Computed values

Compound  Space group  System  Functional  Remark  Result
hexagonal La2O3  P-3m1  interstitial Zr, in the lowest form on its migration path  r2SCAN  a rival form or path lies close; the supercell may bias an open shell's anisotropy; not checked against measurements  lowest principal value of the elastic dipole (positive if it expands the crystal) (charge +2, Fermi level at the valence band top) 8.9 eV; middle principal value of the elastic dipole (positive if it expands the crystal) (charge +2, Fermi level at the valence band top) 8.9 eV; highest principal value of the elastic dipole (positive if it expands the crystal) (charge +2, Fermi level at the valence band top) 10.6 eV
ZrCl4 adsorbed on Si(111) with monolayer OH termination of the top Si atoms  -  coverage 0.87 per nm², reacted: split into ZrCl3 (on O) and Cl (unbound), 1 Zr-Cl bond opened  RPBE-D3//r²SCAN+rVV10  not checked against measurements; an idealized termination; other products may be lower  reactive adsorption energy from the gas (negative if exothermic) -1.08 eV
clean MgO(100) slab  -  reaction Mg(OiPr)* + iPrOH(g) → Mg(OiPr)2* + H* (on O) at a top Mg atom (originally bonded to 5 O), simulation cell with a 1.41 nm² cross-section parallel to the surface  ωB97M-V//r²SCAN+rVV10  not checked against measurements; a state may be metastable  reaction energy of the ligand's uptake -1.65 eV
low-cristobalite SiO2(101) (single-silanol coverage: 4.9 nm⁻²)  -  band of the O-H stretch of weakly hydrogen-bonded OH bonded to Si (the lower in wavenumber of 2 such; 3 modes per cell) at the reacting site before the step O-H* + Hf(OMe)4 → O-Hf(OMe)3* + MeOH, cell covering 1.6 square nanometres  r²SCAN+rVV10  such values missed their lab check in r2SCAN+rVV10; rough for a hydrogen-bonded group  anharmonic wavenumber (Morse estimate) 3498 cm-1
the reaction AlH(CH3)2* → Al(CH3)2* + H* on Al/Ir-terminated IrAl(110) precovered with 9.8 F per nm²  -  1.02 nm² cell  r²SCAN+rVV10//rev-vdW-DF2  the same calculation in rev-vdW-DF2 missed its lab check on clean surfaces' barriers; the surface itself rearranges; an adsorbed state may be short-lived; the layer has a lower arrangement that the search missed; the saddle has no imaginary mode on a rigid slab; the layer rearranges into a higher form than its reference, and a lower one may exist; the search may have missed a lower arrangement of the layer; may include a further rebuilding of the surface  reverse activation barrier from the separately adsorbed products 0.23 eV
fluorinated monoclinic HfO2(-111), with 18.3 F per nm²  -  one impact of a neutral 50 eV Xe atom, incident along the normal, on a line that passes 1.14 Å from F 1.0 Å above the top and 1.30 Å from Hf 0.5 Å below the top, slab at 0 K  r²SCAN molecular dynamics  not checked against measurements; one trajectory, not a mean  kinetic energy of the reflected Xe 3.15 eV; share of its energy that the reflected Xe keeps 6.3 %; exit angle of the reflected Xe (from the normal) 6 degrees; scattering angle of the reflected Xe (from its incident direction) 174 degrees
cubic yttrium oxide  Ia-3  complex formed by a substitutional Hf impurity at the Y site and a substitutional N impurity at the O site (HfY–NO), charge -1, spin 1/2, on the Y site with 6 O at a mean 2.28 Å, about C1 symmetry, nucleus: Y with 6 O at 2.28 to 2.36 Å, with the most spin  HSE06  -  net spin on the atom (in its Voronoi cell) 0.175 electrons; net s spin on the atom (in its PAW sphere) 0.011 electrons; net p spin on the atom (in its PAW sphere) 0.019 electrons; net d spin on the atom (in its PAW sphere) 0.092 electrons; net f spin on the atom (in its PAW sphere) 0.003 electrons
Y,Nb-codoped polar orthorhombic HfO2 (Pca2₁) with 6.25% Y and 6.25% Nb on the cation sites  -  film orientation (001), biaxial strain +2%, one Hf28Y2Nb2O64 SQS, switching path: uniform, via Pbcm, oxygen through the cation planes  r²SCAN+rVV10  -  volume per cation site (at the transition state) 33.11 Å³; theoretical band gap (at the transition state) 3.3 eV
β-silicon nitride  -  Fe interstitial (Fe_i), charge state 0, 2 unpaired spins  HSE06 (partly with r²SCAN force constants) + T-matrix  not checked against measurements; leaves out scattering by the defect's spin or reorientation; this method makes the pure crystal's conductivity far too high  lowest resonant phonon-scattering frequency (sharp or broad, from the scattering phase shifts) 2.6 THz
wurtzite Al0.67Sc0.33N containing 16.7 at.% yttrium relative to total cations  -  (0001)-oriented film at 0% biaxial strain, single Al24Sc16Y8N48 special quasirandom structure, lowest unconstrained polarization-switching path found for 48 formula units  HSE06 on r²SCAN+rVV10 geometries  -  theoretical band gap (at the transition state) 3.5 eV
a-GaZnO (Ga:Zn = 1:5)  -  O atom (neighbours Ga at 1.91 Å (which has 5 O), Zn at 1.93 Å (4 O), Zn at 2.05 Å (4 O), Zn at 2.08 Å (4 O); 2.76 Å from the defect) at interstitial H (charge -1; as H on metal; nearest metals Zn at 1.6 Å, Ga at 2.6 Å, Zn at 2.7 Å, Zn at 3.0 Å and Ga at 3.0 Å)  r²SCAN ΔSCF  not checked against measurements; a learned potential made the glass; usually not the lowest form at this charge; includes a lasting rearrangement of the glass; without the cell's charged background, about 0.2 eV higher per unit of positive charge  core-level O 1s binding-energy shift (relative to its element's mean in the defect-free film) 0.19 eV
cubic gallium arsenide  -  complex formed by a substitutional B impurity at the Ga site and a substitutional Cu impurity at the Ga site (BGa–CuGa), charge 0, atom: As with 1 B at 2.13 Å, 1 Cu at 2.40 Å and 2 Ga at 2.48 to 2.52 Å, 2.1 Å from the defect  r²SCAN ΔSCF  such values missed their lab check; the ground state's spin is unsure; one k-point can split like atoms by about 0.3 eV; less sure, as charge may have moved towards the hole  core-level As 3d binding-energy shift (relative to the perfect crystal) -0.22 eV; final-state (screening) part of the As 3d shift (relative to the perfect crystal) -0.25 eV
gas-phase dissociative electron attachment e⁻ + MnCp(OH) → MnCp + OH⁻  -  -  CCSD(T)//ωB97X-D3(BJ)  not checked against measurements  thermochemical threshold energy at 0 K 2.43 eV
isolated Pt(ads) on biaxially strained Cu(111) (ε = −1.5%, compressive)  -  -  r²SCAN+rVV10  -  distance to the nearest Cu atom (at the easiest hop's saddle) 2.39 Å; height above the clean surface's outermost atom (at the easiest hop's saddle) 1.88 Å; Bader charge (at the easiest hop's saddle) -0.47 e; magnitude of its Hirshfeld spin moment (at the easiest hop's saddle) 0.00 μB
a-In–Ga–Zn–O with cation ratio In:Ga:Zn = 2:1:2  -  In atom (with a share of the trapped electrons; neighbours O at 2.10, 2.24, 2.28 and 2.46 Å; nearest metal Ga at 2.62 Å; 2.2 Å from the defect) at an O vacancy holding one H (charge -1; as H on metal; the missing O was bonded to 3 In and 1 Ga; nearest metals Ga at 1.8 Å, In at 2.2 Å, In at 2.4 Å, In at 2.5 Å and Ga at 3.4 Å)  LAK on r²SCAN geometries  such values missed their lab check, which had only other elements; a learned potential made the glass; it may ionize in a larger cell; metals trap two of the electrons, and in HSE06 such forms are almost never as stable as charge +1  quadrupole coupling C_Q of ¹¹⁵In -418 MHz; field-gradient asymmetry η 0.31
SiH3Cl adsorbed on the Si-terminated (10-12) face of NbSi2 after preadsorption of 7.8 CH3O species per nm²  -  1.53 nm² of surface per periodic cell  rev-vdW-DF2  this method missed its lab check on clean surfaces; the surface itself rearranges; an adsorbed state may be short-lived; it may split as it lands; it binds differently on the clean surface  change in adsorption energy from the clean surface (positive if weaker) 0.76 eV
otherwise H-terminated diamond(111)  -  reaction NH2* → NH* + H* (decomposition of an adsorbed fragment; the group's H moves to a surface C atom that is two bonds from its site) at two neighbouring top atoms (C-NH2 and bare C), calculated in a cell of 0.88 square nanometers  HSE06-D3(BJ)//r²SCAN+rVV10  not checked against measurements  reaction energy 0.05 eV
diamond-cubic Ge  Fd-3m  Ga on Ge's site next to a vacancy of Ge, at the measured lattice, charge -2, spin 1/2, about Cs symmetry, nucleus: Ge with 4 Ge at 2.45 to 2.48 Å, 4.29 Å from the atom with the most spin, mean of 2 alike  HSE06  probably depends on the cell's size; sensitive to the k-mesh; the isotropic part lacks core polarization  isotropic ⁷³Ge hyperfine coupling a -4.41 MHz; axial ⁷³Ge hyperfine coupling b (A∥ = a + 2b) -1.25 MHz
the second transition state in the aqueous cleavage of the Ti-O bond of Ti(OSiH3)2(OH)-OSiH3 (a cluster model of a silicate of Ti) by HF with H3O⁺  -  3 further explicit waters, etchant at 1 mol/L, its parts already together, a path on which the metal first binds the new group; at this point: H transfer  ωB97M-V/SMD//B3LYP-D4  -  Ti-O Wiberg bond order (bond to the leaving group) 0.46; intrinsic atomic orbital charge on the central Ti 1.52 e; intrinsic atomic orbital charge on the leaving O -0.90 e
the reaction Al(CH3)3* → Al(CH3)2* + CH3* on Al-terminated Al3Ti(110) precovered with 6.4 I per nm²  -  1.4 nm² cell  rev-vdW-DF2  the layer has a lower arrangement that the search missed; the layer rearranges into a higher form than its reference, and a lower one may exist  Al-C distance in the transition state (breaking bond) 2.92 Å; magnitude of the transition state's imaginary frequency (rigid slab) 55 cm-1; net Bader charge on the adsorbate in the transition state 0.01 e; zero-point correction to the forward barrier 0.03 eV
a-In–Ga–Zn–O with cation ratio In:Ga:Zn = 4:1:1  -  In atom (neighbours O at 2.07, 2.08, 2.12, 2.24 and 2.34 Å; nearest metal Zn at 3.00 Å; 2.47 Å from the defect) at an O vacancy with one H 3.5 Å away (charge 0; as H on metal; the missing O was bonded to 2 In, 1 Ga and 1 Zn; the metals nearest to the vacant site are Zn at 1.9 Å, In at 1.9 Å, Zn at 2.7 Å, In at 2.7 Å and In at 3.5 Å)  HSE06 on r²SCAN geometries  not checked against measurements; a learned potential made the glass; it may ionize in a larger cell; this method's Ga and In couplings were 30 to 70% too small in two measured radicals; the isotropic part lacks core polarization; this form is never the stable one in HSE06  isotropic ¹¹⁵In hyperfine coupling 44.6 MHz; principal ¹¹⁵In hyperfine value (smallest in size) 40.7 MHz; principal ¹¹⁵In hyperfine value (middle in size) 41.5 MHz; principal ¹¹⁵In hyperfine value (largest in size) 51.5 MHz
the reaction N2H4* → NH2NH* + H* on Rh(211) precovered with 1.7 hfac per nm²  -  1.78 nm² cell, hfac: hexafluoroacetylacetonate  optB88-vdW//rev-vdW-DF2  not checked against measurements; the layer rearranges into a higher form than its reference, and a lower one may exist; the layer has a lower arrangement that the search missed; the search may have missed a lower arrangement of the layer  reaction energy (each species adsorbed separately) 0.21 eV
zinc-blende GaP  F-43m  Mg on Ga's site next to a vacancy of P, charge +1, spin 1/2, about C3v symmetry, nucleus: P with 4 Ga at 2.32 to 2.39 Å, 2.32 Å from the atom with the most spin, mean of 3 alike  HSE06  this charge is never the stable one; the isotropic part lacks core polarization  principal ³¹P hyperfine value (smallest in size) -2.73 MHz; principal ³¹P hyperfine value (middle in size) -4.33 MHz; principal ³¹P hyperfine value (largest in size) 14.1 MHz
W(110)/amorphous Al2O3/W(110) stack  -  W atom (bonded to 14 W at 2.73 to 3.22 Å; 4.4 Å into the electrode from the electrode's outer plane) in a stack  r²SCAN ΔSCF  atoms' shifts narrowly missed their lab check; one small model of the interface; the stack has a lower, rebuilt form  core-level W 4f7/2 binding energy (from the Fermi level, calibrated to one measured line) 31.10 eV; core-level W 4f binding-energy shift (relative to the mean line inside the electrode) -0.01 eV
Cl on O's site in amorphous Ga-Zn oxide (Ga:Zn = 2:1)  -  at an O site originally bonded to Ga at 1.82 Å, Ga at 1.84 Å, Zn at 1.95 Å  HISS  a learned potential made the glass; not checked against measurements; one site in one model  reaction energy of filling the O vacancy (negative if favourable) (from ½Cl2, charge 0 when empty and +1 when filled, Fermi level at the conduction band minimum) -1.27 eV; reaction energy of filling the O vacancy (negative if favourable) (from ½Cl2, charge +2 when empty and +1 when filled, Fermi level at the conduction band minimum) -2.93 eV
amorphous In-Zn oxide (In:Zn = 5:1)  -  O atom (neighbours In at 2.08 Å (which has 5 O), In at 2.09 Å (5 O), Zn at 2.18 Å (5 O), In at 2.38 Å (5 O); 1.88 Å from the defect) at an O vacancy (charge +2; the missing O was bonded to 2 In and 1 Zn; nearest metals Zn at 2.3 Å, In at 2.3 Å, In at 2.5 Å, Zn at 3.0 Å and Zn at 3.1 Å), 1 eV broadening, energy scale calibrated to ZnO's measured peak  r²SCAN with half a core hole  not checked against measurements; a learned potential made the glass  peak cross-section of the O K-edge absorption (1st of 3 peaks) 1.29 Mb; peak cross-section of the O K-edge absorption (2nd of 3 peaks) 0.77 Mb; peak cross-section of the O K-edge absorption (3rd of 3 peaks) 0.62 Mb
unsupported 6-cation-layer (001) slab cleaved from ferroelectric o-ZrO2 (Pca21)  -  bulk polarization along c, pristine surfaces, named by the polarization of the unrelaxed slab  r²SCAN on r²SCAN+rVV10 geometries  not checked against measurements; the film left that phase as it relaxed, and what it became depends on the search  excess energy per surface area (mean of both faces, relative to the crystal) 1.426 J/m²; energy relative to the bulk monoclinic (P21/c) phase 446.0 meV per cation
tantalum hemicarbide  P-3m1  F interstitial (F_i), HF and H2 partial pressures of 1 bar each, compound formation neglected  RPBE on rescaled r²SCAN geometries  not checked against measurements  log10 of the solubility in F atoms per host atom (100 °C) -37.3; log10 of the solubility in F atoms per host atom (400 °C) -23.0; log10 of the solubility in F atoms per host atom (800 °C) -16.4
S_Si defect 1.9 Å beneath the Co/Si-terminated (110) surface of CoSi2  -  -  BEEF-vdW on rescaled rev-vdW-DF2 geometries  the same calculation in rev-vdW-DF2 missed its lab check on pure metals  substitution energy (S taken from gaseous H2S minus H2, Si returned to solid Si) 1.14 eV; segregation energy (from the like site 3.8 Å deep, negative if this site is favored) 0.13 eV
Ti3SiC2  P63/mmc  Fe on Ti's site, the lowest of the inequivalent sites  r2SCAN  -  Bader charge of Fe 0.72 e; magnetic moment of Fe 2.56 μB; relaxation volume -4.1 Å³; shortest Fe-C distance 2.05 Å; shortest Fe-Si distance 2.63 Å
a-In–Ga–Zn–O with cation ratio In:Ga:Zn = 1:1:4  -  Zn atom (bonded to 4 O; 3.60 Å from the defect) at an O vacancy holding two H (charge +2; as one H on metal and a hydroxyl; the missing O was bonded to 1 In, 1 Ga and 2 Zn; nearest metals Ga at 1.9 Å, Zn at 2.0 Å, In at 2.6 Å, Ga at 3.3 Å and Zn at 3.5 Å)  r2SCAN  such values missed their lab check; a learned potential made the glass; the structure isn't a minimum in HSE06  quadrupole coupling C_Q of ⁶⁷Zn -28.5 MHz; field-gradient asymmetry η 0.36
one Hf atom adsorbed on a monolayer of h-BN  -  -  HSE06+D3(BJ)//r²SCAN+rVV10  the same calculation in r2SCAN+rVV10 missed its lab check on metal adatoms  adsorption energy from the free atom (negative if bound) -0.656 eV